Calculated properties

Formula & Symmetry & System & Functional & Remark & Result \\
\hline
SiSSe & P2$_{1}$/c & - & HSE06+D3 & - & calculated E$_{gap}$ 3.89 eV \\
ordered In$_{0.8}$Ga$_{0.2}$As & I$\bar{4}$m2 & (100) surface, slab thickness = 6.4 Å & r²SCAN & - & VBM depth below vacuum 5.08 eV \\
Pd2Ni & I4/mmm & (001) surface, 16.3 Å film & GGA-PBEsol & - & surface formation energy 1.81 J m-2 \\
CuTa$_{2}$O$_{6}$ & P$\bar{1}$ & (001) surface, slab thickness = 5.9 Å & HSE & not the ground state & maximum site-projected spin moment 0.784 μ_B \\